DFT results

- CaPb4Se4S (space group I4/m): HSE06 hybrid DFT calculated band gap 1.48 eV
- hexagonal Ta2VN3 (space group P-62c, No. 190): DFT (PBEsol) volume 10.5 Å³/atom
- hexagonal WSi2: SG4 formation energy -0.46 eV/atom [experiment: WSi2 (C11 tetragonal, I4/mmm): formation enthalpy -22 kcal/mol]
- BeCuGaSe3 (space group Cm): revPBE0+SOC calculated smallest direct gap 2.445 eV
- tetragonal Fe4Ir (space group I4/m, No. 87), uniaxial [110] strain of +3%, laterally clamped: DFT (PBEsol) lowest optical phonon at the zone centre (negative if imaginary) 158.1 cm⁻¹
- Al4Se3SH4 (space group P1): HSE06+D3(BJ) (remark: doubtful) electron effective mass 0.69 m_e
- Ti2CN (space group Pmma): DFT (PBEsol) resistivity at 300 K 31.1 μΩ cm
- hexagonal LaCu3Al2 (space group P6/mmm, No. 191): r2SCAN+SOC (remark: doubtful) density of states within about 0.2 eV of the Fermi level 0.419 states/eV per atom
- rhombohedral BaPdInAl (space group R3m, No. 160): r2SCAN meta-GGA density of states within about 0.2 eV of the Fermi level 0.845 states/eV per atom, mean Fermi velocity 3.872 10⁵ m/s, Drude plasma energy (mean over directions) 4.308 eV, Drude plasma energy (in the basal plane) 4.953 eV, Drude plasma energy (along c) 2.570 eV, resistivity times mean free path, ρλ (mean over directions) 14.94 10⁻¹⁶ Ω m²
- RuMo2Al (space group Ama2): PET-MAD-S 1.6 (machine-learned potential) shear modulus (Hill average) 96.83 GPa, Young's modulus (Hill average) 250.7 GPa, Poisson's ratio (Hill average) 0.295, longitudinal speed of sound in a polycrystal 6.100 km/s, transverse speed of sound in a polycrystal 3.292 km/s, elastic Debye temperature 444.9 K
- tetragonal CaZrPd2 (space group P4/mmm, No. 123): SevenNet-l3i5 (machine-learned potential) elastic constant C44 17.44 GPa, Poisson's ratio (Hill average) 0.381, longitudinal speed of sound in a polycrystal 4.051 km/s, transverse speed of sound in a polycrystal 1.779 km/s, elastic Debye temperature 217.0 K
- orthorhombic TaVNb2W2C6 (space group Amm2, No. 38): WC (remark: doubtful: it includes the strain energy of another functional's geometry) formation energy -0.34 eV/atom
- SrZnSi (space group P63/mmc), on the lattice of BaZnSi: r2SCAN+D4 calculated band gap 0.00 eV
- rhombohedral Al5P2As2Sb (space group R3m, No. 160): PET-MAD-S 1.6 (machine-learned potential) volume 23.1 Å³/atom
- Ga5Al2P3Sb4 (space group R3m), +3% biaxial strain in the (0001) plane, other dimensions held: DFT (PBEsol) lowest optical phonon at the zone centre (negative if imaginary) 29.65 cm⁻¹
- orthorhombic Ag2SiS3 (space group Cmc2_1, No. 36): DFT (PBEsol) electron effective mass 0.20 m_e